crystal  space group  case  method  result
tetragonal Ti₂Mn₂Ir₂ZnAl  P4̄m2, No. 115  -  r2SCAN  volume 14 Å³/atom
KBaRhH6  F-43m  -  r2SCAN  electron effective mass 0.76 m_e
orthorhombic AuSn₄Sb  Cmcm, No. 63  121Sb Mössbauer spectrum  r2SCAN  isomer shift against InSb (Sb) -2.53 mm/s; quadrupole coupling (Sb) 3.33 mm/s; field gradient Vzz (Sb) -7.59 ×10²¹ V/m²; field gradient's asymmetry (Sb) 0.40
orthorhombic AgIn(SeO₃)₂  Pnma, No. 62  -  r2SCAN  nearest neighbours (Se–O) 1.70 Å; nearest neighbours (In–O) 2.13 Å; nearest neighbours (Ag–O) 2.54 Å
tetragonal CsBrCl  I4/mmm, No. 139  -  r2SCAN+rVV10  hole mass (in the ab plane) 13 m_e; hole mass (along c) 0.50 m_e
CaZn2  Imma  -  r2SCAN  states at the Fermi level 0.46 per eV per atom
tetragonal RhPdGaAl  P4mm, No. 99  -  r2SCAN  shear modulus 60.0 GPa; Young's modulus 163 GPa; Poisson ratio 0.35; density 9.15 g/cm³; hydrostatic bulk modulus 184 GPa; universal anisotropy index 1.8
orthorhombic RbLaCuSe₃  Cmcm, No. 63  -  HSE06  computed band gap 0.5 eV
trigonal FeIrCl₆  P3̄1c, No. 163  -  r2SCAN+U+rVV10  energy above hull 0.0 meV/atom; density 4.28 g/cm³; formation energy with spin-orbit coupling -0.880 eV/atom
orthorhombic La₃PtGa₃  Imm2, No. 44  -  r2SCAN  resistivity times mean free path along worst axis 55.9 ×10⁻¹⁶ Ω m²; spin polarisation of current -1 %
triclinic CsKSiOS₂  P1̄, No. 2  -  r2SCAN+rVV10  electron effective mass 0.47 m_e
tetragonal Fe₅Co₃  P4/mmm, No. 123  -  r2SCAN  mean Bader charge (Fe) 0.16 e; mean Bader charge (Co) -0.26 e
Y2HfCu4Ge4  Immm  -  r2SCAN  shear modulus 76.4 GPa; Young's modulus 189 GPa; Poisson ratio 0.24; density 8.13 g/cm³; hydrostatic bulk modulus 119 GPa; universal anisotropy index 0.17
orthorhombic Ta₂RhAu  Pmmm, No. 47  -  r2SCAN  elastic constant (C11) 380 GPa; elastic constant (C12) 179 GPa; elastic constant (C13) 125 GPa; elastic constant (C22) 387 GPa; elastic constant (C23) 153 GPa; elastic constant (C33) 429 GPa
AgAuGa2Te4  I-4  -  r2SCAN+rVV10  bulk modulus 53 GPa
rhombohedral aluminium arsenite  R3̄, No. 148  -  r2SCAN+rVV10  shear modulus 37.5 GPa; Young's modulus 92.3 GPa; Poisson ratio 0.23; density 4.04 g/cm³; hydrostatic bulk modulus 28.5 GPa; universal anisotropy index 14
orthorhombic Ti₂Rh₅P  Pbam, No. 55  -  r2SCAN  interband ε2 (3 eV) 35; interband ε2 (5 eV) 10
triclinic MoH₂Br₆  P1̄, No. 2  -  HSE06  computed least direct gap 0.57 eV
orthorhombic Ag₃Au₅  Pmm2, No. 25  -  r2SCAN  states at the Fermi level per eV per atom of its element (Ag 4d) 0.047; states at the Fermi level per eV per atom of its element (Au 5d) 0.086
tetragonal K₃Cu₂F₇  I4/mmm, No. 139  -  HSE06  computed least direct gap 3.53 eV
triclinic C₆H₃KN₈O₉  P1̄, No. 2  -  r2SCAN + SOC  r2SCAN gap with the coupling 2.22 eV
rhombohedral Ca₄Ag₃  R3̄m, No. 166  -  r2SCAN  interband ε2 (0.5 eV) 89; interband ε2 (0.75 eV) 62; interband ε2 (1 eV) 34; interband ε2 (1.25 eV) 15; interband ε2 (1.5 eV) 9.2; interband ε2 (2 eV) 4.7
monoclinic Ba₂MgIn₂P₄  C2/m, No. 12  -  r2SCAN+rVV10  field gradient Vzz (Ba) -3.22 ×10²¹ V/m²; field gradient's asymmetry (Ba) 0.54; quadrupole coupling size (Ba) 18.4 MHz; highest NQR line (Ba) 9.62 MHz; field gradient Vzz (Mg) 3.12 ×10²¹ V/m²; field gradient's asymmetry (Mg) 0.07
CaRuO4  P-1  -  r2SCAN  electron density of states mass 16 m_e; effective density of conduction states at 300 K 1.6e+21 per cm³; distance to the next conduction band of its spin 0.06 eV; hole mass 10 m_e; hole density of states mass 13 m_e; effective density of valence states at 300 K 1.2e+21 per cm³
Ni2HfGe  P63/mmc  -  r2SCAN  bulk modulus 184 GPa
tetragonal Y₂Pt₄AuGe₃  P4̄m2, No. 115  -  r2SCAN  field gradient Vzz (Y) 6.64 ×10²¹ V/m²; field gradient's asymmetry (Y) 0.27
monoclinic Ca₂TiO(PO₄)₂  Cc, No. 9  -  HSE06  computed band gap 4.6 eV
triclinic CaCo₃Si₄O₁₂  P1, No. 1  -  r2SCAN+U  nearest neighbours (Si–O) 1.59 Å; nearest neighbours (Co–O) 2.01 Å; nearest neighbours (Ca–O) 2.28 Å
orthorhombic ScPd  Pnma, No. 62  -  r2SCAN  quadrupole coupling size (Pd) 127 MHz; highest NQR line (Pd) 36.8 MHz
hexagonal SrReH₉  P6₃/mmc, No. 194  -  r2SCAN  volume 9 Å³/atom
ScPdIn2  Cmcm  -  r2SCAN  elastic constant (C44) 50.1 GPa; elastic constant (C55) 69.5 GPa; elastic constant (C66) 26.8 GPa
orthorhombic Fr₂Pt₃Te₄  Fmmm, No. 69  -  r2SCAN+rVV10  electron mass (along a) 0.41 m_e; electron mass (along c) 1.0 m_e; electron mass (along b) 1.4 m_e